DFT results

Formula & Case & Method & Remark & Formation energy (charge 0) [eV] \\
\hline
Ga on Al's site near the interface of amorphous Al2O3 on amorphous InGaZnO4 & 4.9 Å into the amorphous Al2O3 from interface 2, at a site bonded to 5 O, Fermi level at the VBM of amorphous InGaZnO4, against α-Ga and fcc Al & r2SCAN & one site in one model; not checked against measurements & 3.03 \\